First-principles data

When a (110)-oriented CsInBr3 surface (space group #225) (12.1 Å film) is calculated with hybrid DFT (HSE06), the ionization energy is 5.78 eV.

We ran HISS on a (010)-oriented ordered In0.5Ga0.5P0.75As0.25 surface (space group #8) (8.1 Å film) and found that its ionization energy is 6.01 eV.

We ran DFT (r2SCAN) on neutral antisite Ge on the As sublattice (site 4 of 4) in a sheet of GeAs2 (germanium diarsenide) (48-atom cell) and found that its ionization energy is 5.19 eV.

When a freestanding sheet of Sb2OSSe (space group #12) (1 layer) is calculated with DFT (LDA), the ionization energy is 5.28 eV.

We ran hybrid DFT (HSE06) on a (11-20)-oriented ordered Ga0.5Al1.5NP surface (space group #156) (8.7 Å film) and found that its ionization energy is 5.54 eV.

We ran HSE12s on a (11-20)-oriented SrGeTeO6 surface (space group #149) (7.6 Å film) and found that its ionization energy is 8.15 eV.

We ran hybrid DFT (HSE06) on a (010)-oriented K2HgTe2 surface (space group #12) (3.5 Å film) and found that its ionization energy is 4.96 eV.

When a (100)-oriented YMoO3 surface (space group #62) (8.8 Å film) is calculated with hybrid DFT (HSE06) (remark: not the ground state), the ionization energy is 3.87 eV.

When a sheet of Bi2STeI2 is calculated with DFT (PBEsol) (remark: doubtful), the ionization energy is 6.08 eV.

We ran DFT (r2SCAN) on a (100)-oriented Rb2AsOF5 surface (space group #107) (11.8 Å film) and found that its ionization energy is 6.49 eV.

We ran DFT (PBEsol) on a (100)-oriented KHSe3 surface (space group #2) (12.6 Å film) and found that its ionization energy is 4.69 eV.

We ran hybrid DFT (HSE06) on a (010)-oriented YScO4 surface (space group #8) (5.3 Å film) and found that its ionization energy is 4.87 eV.

We ran HSE03 on a (010)-oriented Cd2ZnSeTe2 surface (space group #8) (8.8 Å film) and found that its ionization energy is 5.84 eV.

We ran DFT (LDA) on the (11-20) surface of InGa3AsSb3 (space group R3m) (10.8 Å film) and found that its ionization energy is 4.72 eV.

We ran hybrid DFT (HSE06) on a (11-20)-oriented Pb2CdSnSe4 surface (space group #160) (8.4 Å film) and found that its ionization energy is 5.03 eV.

When a (010)-oriented HgZn2SSe2 surface (space group #8) (8.0 Å film) is calculated with SCAN+rVV10, the ionization energy is 5.93 eV.

When a neutral Cr-on-In antisite in a sheet of InCrS3 (20-atom cell) is calculated with DFT (PBEsol) (remark: doubtful), the ionization energy is 5.76 eV.

When a (001)-oriented AuInTe2 surface (space group #121) (20.7 Å film) is calculated with hybrid DFT (HSE06) (remark: doubtful: the cell may not be fully relaxed), the ionization energy is 6.01 eV.

We ran DFT (r2SCAN) on a (11-20)-oriented Pb4GeTe5 surface (space group #166) (8.9 Å film) and found that its ionization energy is 4.86 eV.

We ran r2SCAN+SOC on a (100)-oriented Zn3Se2Te surface (space group #119) (8.2 Å film) and found that its ionization energy is 5.55 eV.

We ran DFT (PBEsol) on a (11-20)-oriented FrLuS2 surface (space group #194) (9.9 Å film) and found that its ionization energy is 3.89 eV.

When a (001)-oriented ordered Ge0.25Si0.75 surface (space group #59) (16.4 Å film, hydrogen-capped) is calculated with HSE12, the ionization energy is 5.25 eV.

When the (11-20) surface of MgCdTe2 (space group R3m) (6.9 Å film) is calculated with mBEEF, the ionization energy is 5.86 eV.

When the (100) surface of FrNa2AsS4 (space group I-42m) (14.4 Å film) is calculated with DFT (r2SCAN), the ionization energy is 5.77 eV.

When a (100)-oriented SnGe2 surface (space group #12) (12.6 Å film, hydrogen-capped) is calculated with DFT (PBEsol), the ionization energy is 4.27 eV.

When a (010)-oriented La2WN4 surface (space group #70) (8.0 Å film) is calculated with HISS, the ionization energy is 5.16 eV.

When a (110)-oriented NaLi2Sb surface (space group #225) (21.5 Å film) is calculated with DFT (r2SCAN), the ionization energy is 3.87 eV.

When the (11-20) surface of In4P2AsSb (space group P3m1) (10.7 Å film) is calculated with HISS, the ionization energy is 5.35 eV.

We ran hybrid DFT (HSE06) on a (100)-oriented surface of Zn3Sb2 (trizinc diantimonide) (space group #2) (4.2 Å film) and found that its ionization energy is 4.66 eV.

We ran HSE06+D3(BJ) on a sheet of HfZr3S8 (space group P2/m) (2 layers) and found that its ionization energy is 7.06 eV.

When a (010)-oriented MnSbSe2Br surface (space group #62) (7.9 Å film) is calculated with DFT (LDA) (remark: not the ground state), the ionization energy is 5.34 eV.

We ran hybrid DFT (HSE06) on a (10-11)-oriented Ce2N2Se surface (space group #164) (6.1 Å film) and found that its ionization energy is 2.94 eV.